Simulation summary

Task: estimate the optB88-vdW result for a sheet of orthorhombic GeS (space group Pnma) (4 layers) (remark: doubtful).
Answer: electron band mass 0.32 m_0

Task: estimate the SCAN result for a (010)-oriented surface of Cu₂SnS₃ (space group Cc, no. 9) (11.4 Å film).
Answer: electron affinity χ 4.85 eV

Q: What does PBEsol give for a (010) thin film of PbBi (about 13 Å thick (on the ordered crystal's own axes))?
A: The near-Fermi-level density of states (DOS, window half-width ≈ 0.2 eV) is 0.500 states/eV per atom.

Q: What does PBEsol give for a (110)-oriented surface of NaCl-type MgTe (8.4 Å film)?
A: The electron affinity χ is 3.96 eV.